First-principles data

Within r2SCAN on HSE06 geometries, a complex of hydrogen in an interstitial position and aluminum-site calcium in α-Al2O3 (charge +1, spin 1/2, about C1 symmetry, nucleus: O with 4 Al at 1.87 to 2.24 Å and 1 O at 2.10 Å, with the most spin) is found to have a ¹⁷O quadrupole coupling constant of -8.07 MHz and a net unpaired spin inside the atomic Voronoi polyhedron of 0.500 electrons. Zirconium-site mercury in m-ZrO2 (charge -1, spin 1/2, about C1 symmetry, nucleus: Zr with 7 O at 2.06 to 2.29 Å, 2.11 Å from the atom with the most spin) was studied in r2SCAN on HSE06 geometries (remark: this charge is never the stable one; the isotropic part lacks core polarization; in a test radical the isotropic part was over 25% off the all-electron value), where its ⁹¹Zr dipolar hyperfine term T (A∥ = a_iso + 2T) equals -1.34 MHz. Within r2SCAN on r2SCAN+rVV10 geometries, a surface W atom (bonded to 10 W, and to F of the adsorbate; level with the adsorbate-free surface's top heavy atom; one of 5 alike) beside reacted SF4 (split into S (on W) and 4 × F (on W)) on adsorbate-free W(110) (coverage = 0.88/nm2) (remark: other products may be lower) is found to have a ground-state Bader charge of W of 0.28 e, a q_Bader(W) with the core hole (hole charge included) of -0.27 e and a spread of initial-state W 4f7/2 binding-energy shifts over like sites (maximum minus minimum) of 0.19 eV. a vacuum-separated HfO2 (010) slab containing 6 cation planes and constructed from the non-centrosymmetric orthorhombic structure (space group Pca2_1) (polar axis ∥ c, double-sided HF adsorption at 2 per 26 Å² per face) was studied in r2SCAN+rVV10 (remark: not checked against measurements), where its interlayer relaxation between cation layers 1 and 2 relative to the bulk (numbered from the surface, averaged over both faces) equals -1.2 % and its interlayer relaxation between cation layers 3 and 4 relative to the bulk (numbered from the surface, averaged over both faces) equals -0.2 %.